crystal; symmetry; case; method; remark; result
TiGaO3; R3c; -; HSE06; -; largest atomic spin magnetic moment 0.705 μ_B
Zr2HCl; P-4m2; -; GGA-PBE; -; computed electronic gap between occupied and empty levels 0.000 eV
ScInN2; Pmmn; -; LAK; doubtful; electron effective mass 0.99 m₀
Fe6CoPt; P4/mmm; neutral point defect V_{Pt}, 32-atom cell, chemical potentials of the pure elements; GGA-PBEsol; -; formation enthalpy 2.31 eV
CdCl2; R-3m; sheet, 1 layer; PBEsol+D3; -; CBM depth below vacuum 4.05 eV
LiPt; -; (11-20) surface slab, ~8 Å thick, outermost Li replaced by Au; LDA; -; computed Eg 0.00 eV
Ga4P2AsSb(010) slab; Cm; film thickness 4.0 Å; HSE06@PBE; -; computed Eg (direct) 2.390 eV
Pt4Se7Te; -; point defect Sb_{Se} (site 6 of 7) in a sheet, 7.14% Sb substitution; GGA-PBEsol; doubtful; WF 5.14 eV